With r2SCAN+rVV10, we obtain for coherently strained Cu on Pd(100) an ε_∥ vs. own fcc (100) (+ tensile, − compressive) of 9.3 % and a pseudomorphic biaxial strain against a bcc (100) layer at unchanged atomic volume (positive if stretched) of -2.7 %.
Calculations on pseudomorphic Ru on bare θ-TaN(0001), ending in Ta with r2SCAN+rVV10 yield an in-plane biaxial strain relative to the film's own bulk hcp (0001) (positive = tensile) of 8.7 %.
With r2SCAN+rVV10, we obtain for pseudomorphic Mo on Au(100) a pseudomorphic strain of the layer relative to its own body-centred cubic (100) plane (positive when stretched) of -7.8 % and a pseudomorphic biaxial strain against an fcc (100) layer at unchanged atomic volume (positive if stretched) of 3.5 %.
With r2SCAN+rVV10, we obtain for pseudomorphic Cu on graphene an ε_∥ vs. own fcc (111) (+ tensile, − compressive) of -2.5 %.
With r2SCAN+rVV10, we obtain for pseudomorphic Cu on fcc Co(110) an ε_∥ vs. own fcc (110) (+ tensile, − compressive) of -1.6 %.
With r2SCAN+rVV10, we obtain for coherently strained Ta on Mo(110) a pseudomorphic strain of the layer relative to its own body-centred cubic (110) plane (positive when stretched) of -4.6 %.
With r2SCAN+rVV10, we obtain for coherently strained Os on Al(100) a pseudomorphic biaxial strain against an fcc (100) layer at unchanged atomic volume (positive if stretched) of 4.5 %.
Calculations on pseudomorphic silver on a bare TiC (100) surface with r2SCAN+rVV10 yield an ε_∥ vs. own fcc (100) (+ tensile, − compressive) of 6.0 %.
Calculations on coherently strained Os on Ag(111) with r2SCAN+rVV10 yield an in-plane biaxial strain relative to the film's own bulk hcp (0001) (positive = tensile) of 5.6 %.
With r2SCAN+rVV10, we obtain for pseudomorphic Ni on Pd(111) an ε_∥ vs. own fcc (111) (+ tensile, − compressive) of 12.2 %.
Calculations on coherently strained Co on Mo(100) with r2SCAN+rVV10 yield a pseudomorphic biaxial strain against a bcc (100) layer at unchanged atomic volume (positive if stretched) of 13.8 %.
Calculations on coherently strained V on Ta(110) with r2SCAN+rVV10 yield a pseudomorphic strain of the layer relative to its own body-centred cubic (110) plane (positive when stretched) of 10.7 %.
Calculations on pseudomorphic Pt on Ag(111) with r2SCAN+rVV10 yield an ε_∥ vs. own fcc (111) (+ tensile, − compressive) of 3.9 %.
With r2SCAN+rVV10, we obtain for pseudomorphic tungsten on a bare ZrN (100) surface a pseudomorphic strain of the layer relative to its own body-centred cubic (100) plane (positive when stretched) of 2.4 %.
Calculations on coherently strained Ni on Ir(110) with r2SCAN+rVV10 yield an ε_∥ vs. own fcc (110) (+ tensile, − compressive) of 10.6 %.
With r2SCAN+rVV10, we obtain for pseudomorphic Ir on Mg(0001) an ε_∥ vs. own fcc (111) (+ tensile, − compressive) of 17.2 %.
Calculations on coherently strained Au on Os(0001) with r2SCAN+rVV10 yield an ε_∥ vs. own fcc (111) (+ tensile, − compressive) of -5.8 %.
With r2SCAN+rVV10, we obtain for coherently strained Re on Nb(100) a pseudomorphic biaxial strain against a bcc (100) layer at unchanged atomic volume (positive if stretched) of 7.0 %.
Calculations on coherently strained Zn on Zr(0001) with r2SCAN+rVV10 yield an in-plane biaxial strain relative to the film's own bulk hcp (0001) (positive = tensile) of 24.6 % and a pseudomorphic biaxial strain against an fcc (111) layer at unchanged atomic volume (positive if stretched) of 18.9 %.
Calculations on pseudomorphic Mo on bare cubic TaN(100) with r2SCAN+rVV10 yield a pseudomorphic strain of the layer relative to its own body-centred cubic (100) plane (positive when stretched) of -1.3 %.
With r2SCAN+rVV10, we obtain for coherently strained Ir on Re(0001) an ε_∥ vs. own fcc (111) (+ tensile, − compressive) of 1.5 %.
Calculations on coherently strained Ta on Pd(100) with r2SCAN+rVV10 yield a pseudomorphic strain of the layer relative to its own body-centred cubic (100) plane (positive when stretched) of -16.5 % and a pseudomorphic biaxial strain against an fcc (100) layer at unchanged atomic volume (positive if stretched) of -6.3 %.
Calculations on pseudomorphic Ti on bare TiN(100) with r2SCAN+rVV10 yield a pseudomorphic biaxial strain against an fcc (100) layer at unchanged atomic volume (positive if stretched) of 3.1 %.
With r2SCAN+rVV10, we obtain for pseudomorphic Pt on Nb(100) an ε_∥ vs. own fcc (100) (+ tensile, − compressive) of 18.7 % and a pseudomorphic biaxial strain against a bcc (100) layer at unchanged atomic volume (positive if stretched) of 5.7 %.